First-principles data

## Hf6PtC4 (Cmcm), temperature: 300, mass of: C, mass: 48.0
Boltzmann equation in r²SCAN, with C's mass set to 48 results
remark: without scattering by electrons; metallic, and in good metals electrons carry most of the heat; the lattice part leaves out scattering by electrons, so may be too high
orientation-averaged phonon thermal conductivity at room temperature from the Boltzmann transport equation using r²SCAN and a modified mass for one element: 10.53 W/(m·K)
lattice thermal conductivity along the most conductive direction at room temperature (BTE, r2SCAN, atomic mass of one element changed): 13.75 W/(m·K)
r2SCAN BTE phonon thermal conductivity κph in the direction of poorest heat conduction at room temperature, with one element assigned a different mass: 7.06 W/(m·K)
ratio of maximum to minimum directional lattice thermal conductivity at room temperature from the Boltzmann transport equation with r2SCAN and an altered atomic mass for one element: 1.95
κ_lat (avg., isotopically pure, 300 K, r2SCAN-BTE, mass of one element modified): 10.64 W/(m·K)
r2SCAN phonon thermal conductivity in the a direction at room temperature from Boltzmann transport theory with one element's mass artificially altered: 13.75 W/(m·K)

## GaLiRb2F6 (R-3m)
r²SCAN results
bulk modulus B0: 47 GPa

## Sc3S (Cmcm)
r²SCAN results
crystallographic density Dx: 3.47 g/cm^3
E_hull (compound itself excluded from the hull): 71 meV per atom
E_coh per atom: 4.75 eV atom⁻¹
DOS at EF: 0.71 per eV per atom

## Lu11Sn10 (I4/mmm)
r²SCAN results
ΔHf: -0.70 eV atom⁻¹

## ordered Ga0.5Al0.5N (Pna2_1), temperature: 300
r²SCAN results
c-axis κ_lat at room temperature from first-principles Boltzmann transport (r²SCAN): 110.67 W/(m·K)

## CuGePS (R3m)
HSE06+D3 results
calculated band gap: 0.67 eV

## Sn2TiO4 (P4_2/mbc), temperature: 300, grain: 20, mass of: Sn, mass: 300.0
Boltzmann equation in r²SCAN, with Sn's mass set to 300 results
orientation-averaged phonon thermal conductivity at room temperature from the Boltzmann transport equation using r²SCAN and a modified mass for one element: 3.08 W/(m·K)
lattice thermal conductivity along the most conductive direction at room temperature (BTE, r2SCAN, atomic mass of one element changed): 5.71 W/(m·K)
r2SCAN BTE phonon thermal conductivity κph in the direction of poorest heat conduction at room temperature, with one element assigned a different mass: 1.77 W/(m·K)
ratio of maximum to minimum directional lattice thermal conductivity at room temperature from the Boltzmann transport equation with r2SCAN and an altered atomic mass for one element: 3.23
κ_lat (avg., isotopically pure, 300 K, r2SCAN-BTE, mass of one element modified): 3.12 W/(m·K)
average phonon linewidth-to-frequency ratio at room temperature from the r2SCAN Boltzmann transport equation with the mass of one element modified: 5.90 %

## BaTe2 (I4/mcm), (213) surface
r²SCAN results
surface energy σ: 0.45 J/m2